Computed values

[r2SCAN+rVV10] BaNpS3 (space group #62): atomic volume = 27.7 Å^3/atom
[r²SCAN] CrNb4Ru3 (space group #123): atomic volume = 15.5 Å^3/atom
[r²SCAN] CoGeRuZn (space group #216): atomic volume = 12.6 Å^3/atom
[r²SCAN] CaCuIn3 (space group #62): atomic volume = 23.0 Å^3/atom
[r2SCAN+rVV10] AgCu2AsTe4 (space group I-42m): atomic volume = 27.5 Å^3/atom
[r2SCAN+U] CeCoO4Rb2 (space group #82): atomic volume = 19.0 Å^3/atom
[r²SCAN] K4NpO8Pu3 (space group #166): atomic volume = 17.4 Å^3/atom
[r²SCAN] MoO8Rb2 (space group #14): atomic volume = 16.1 Å^3/atom
[r²SCAN] AgBa3Ga4 (space group #59): atomic volume = 30.4 Å^3/atom
[r²SCAN] Ti4CoGa3 (space group Pmm2): atomic volume = 15.3 Å^3/atom
[r²SCAN] Rh6Sc5Sn (space group #71): atomic volume = 16.5 Å^3/atom
[r²SCAN] Fe6RhV (space group #123): atomic volume = 12.4 Å^3/atom
[r²SCAN] F7IrRb3 (space group #8): atomic volume = 18.9 Å^3/atom
[r²SCAN] Au4HfIn (space group #12): atomic volume = 18.7 Å^3/atom
[r²SCAN] As2Hf2IrRh (space group #6): atomic volume = 18.6 Å^3/atom
[r²SCAN] KCu2H3P2O8F2 (space group C2/m): atomic volume = 11.0 Å^3/atom
[r2SCAN+rVV10] KTl3U2Te6 (space group C2/m): atomic volume = 36.3 Å^3/atom
[r²SCAN] AlCa2CuIr (space group #44): atomic volume = 20.7 Å^3/atom
[r2SCAN+rVV10] As2K4PdS8 (space group #2): atomic volume = 26.2 Å^3/atom
[r²SCAN] Ga4Ir3NiY2 (space group #115): atomic volume = 17.4 Å^3/atom
[r2SCAN+rVV10] BaLaLiSe3 (space group #63): atomic volume = 28.5 Å^3/atom
[r²SCAN] HoCo4B4 (space group P42/nmc): atomic volume = 9.5 Å^3/atom
[r2SCAN+rVV10] NaS3TlU (space group #11): atomic volume = 25.1 Å^3/atom
[r2SCAN+rVV10] Cs2K2ZnSb2 (space group R-3m): atomic volume = 47.2 Å^3/atom